| Crystal | Symmetry | Case | experiment | Functional | Remark | Result |
|---|---|---|---|---|---|---|
| NaAlPH | P63mc | - | - | CAM-B3LYP | without LO-TO splitting | highest zone-center phonon frequency 1699 cm⁻¹ |
| GaSbNP | P3m1 | - | - | MS2 | doubtful: it includes the strain energy of another functional's geometry | formation energy 0.1 eV per atom |
| IrPdO2 | R-3m | - | - | DFT-r2SCAN | - | density of states within about 0.2 eV of the Fermi level 0.216 states/eV per atom; mean Fermi velocity 4.194 10⁵ m/s; Drude plasma energy (mean over directions) 3.059 eV; Drude plasma energy (in the basal plane) 3.723 eV; resistivity times mean free path, ρλ (mean over directions) 26.27 10⁻¹⁶ Ω m²; resistivity times mean free path, ρλ (in the basal plane) 17.75 10⁻¹⁶ Ω m² |
| CaNiF6 | R-3 | - | - | HLE17 | - | calculated smallest direct gap 2.001 eV |
| Y2RuTe | R-3m | - | - | DFT-HSE06 | - | lowest optical phonon at the zone centre (negative if imaginary) 79.59 cm⁻¹ |
| fergusonite LuNbO4 | C2/c | - | - | DFT-PBEsol | - | lowest optical phonon at the zone centre (negative if imaginary) 110.5 cm⁻¹; mean lattice thermal conductivity at 300 K 4.780 W/(m K); mean lattice thermal conductivity at 300 K with a single isotope of each element 4.781 W/(m K) |
| AuZn2Al | I-4m2 | - | - | TM | - | volume 15 Å³ per atom |
| t-zirconia | - | - | ZrO2 (phase not stated): bulk modulus 212 GPa | DFT-PBEsol | - | bulk modulus 191 GPa |
| Zr4AsO2S | P-6m2 | - | - | DFT-HSE06 | doubtful: it includes the strain energy of another functional's geometry | formation energy -1.8 eV per atom |
| SrAuAs | P63/mmc | - | - | DFT-HSE06 | - | volume 25 Å³ per atom |
| CaPtPb2O6 | Cmmm | pressurized to 7.5 GPa | - | DFT-PBEsol | - | volume 13 Å³ per atom |
| YRu2Cu2C | P4/mmm | - | - | DFT-r2SCAN | - | resistivity times mean free path, ρλ (along c) 14.11 10⁻¹⁶ Ω m² |